Simulation summary

## CaZn₂Ag₂ [I4/mmm]
DFT (PBEsol) results
intrinsic resistivity at 300 K: 9.4 μΩ cm

## Ca₃InO [Pm3̄m], P = 2 GPa
DFT (PBEsol) results
intrinsic resistivity at 300 K: 44.0 μΩ cm

## TaNbInC [P6̄m2]
DFT (PBEsol) results
intrinsic resistivity at 300 K: 20.0 μΩ cm

## RhPdNi2Ge2 [P4mm]
DFT (PBEsol) results
intrinsic resistivity at 300 K: 20.6 μΩ cm

## MAX-phase Ti₂GaN
DFT (r2SCAN) results
intrinsic resistivity at 300 K: 22.0 μΩ cm

## Pt, uniaxially strained by +2% along [001]
DFT (r2SCAN) results
intrinsic resistivity at 300 K: 10.3 μΩ cm
measured: unstrained Pt (Fm-3m): resistivity = 10.6 μΩ cm (bulk)

## Hf3ZrN4 [Pmm2], on the lattice of Hf3TiN4
DFT (r2SCAN) results
intrinsic resistivity at 300 K: 15.5 μΩ cm

## ordered Hf₁.₅Ti₀.₅CN [Cmmm]
DFT (r2SCAN) results
intrinsic resistivity at 300 K: 18.7 μΩ cm